r²SCAN run on rutile SnO2, complex formed by a substitutional tantalum impurity at the tin site and a vacant tin site, in the lowest form on its migration path (remark: not checked against measurements) finished: P_min (q = -3, E_F at VBM), lowest principal value of the elastic dipole tensor P_ij (P > 0 for expansion) = 4.5 eV, intermediate principal double-force moment of the defect (elastic dipole, positive = expansive), charge -3, Fermi level at the top of the valence band = 9.5 eV, largest eigenvalue of the defect force-dipole tensor at charge -3, with the Fermi level at the valence band edge (positive when the defect expands the lattice) = 11.1 eV
HSE run on β-Ga2O3 (C2/m), Mg on Ga's site next to S on O's site, charge 0, spin 1/2, on the O site with 3 Ga at a mean 1.91 Å and the Ga site with 6 O at a mean 2.00 Å, about C1 symmetry, nucleus: S with 2 Ga at 2.21 to 2.33 Å, 1 O at 2.49 Å and 1 Mg at 2.55 Å, part of the defect and with the most spin (remark: this charge is never the stable one) finished: e²Qq/h of ³³S = -31.0 MHz, η_Q = 0.47, ∫(ρ↑ − ρ↓) dV over the atom's Voronoi cell = 0.602 electrons, atomic s spin population ρ_s (PAW sphere) = 0.020 electrons, site-projected net spin of p character (PAW sphere) = 0.391 electrons, d-orbital spin population in the atom's PAW sphere = 0.002 electrons
r2SCAN+rVV10//rev-vdW-DF2 run on Mo(N(CH3)2)4 adsorbed on Si-terminated tetragonal MoSi2(112) precovered with 4.8 H per nm², 1.65 nm² cell (remark: the same calculation in rev-vdW-DF2 missed its lab check on clean surfaces) finished: binding energy to the surface (negative if bound) = -3.53 eV
r²SCAN run on PtAl2 intermetallic (Fm-3m, No. 225), substitutional tantalum impurity at the aluminum site, rich limits set by the pure elements or spontaneous vacancies, ignoring other compounds (remark: not checked against measurements) finished: dissolution energy of Ta from bulk Ta (Pt-rich) = 0.00 eV, dissolution energy of Ta from bulk Ta (Al-rich) = 1.45 eV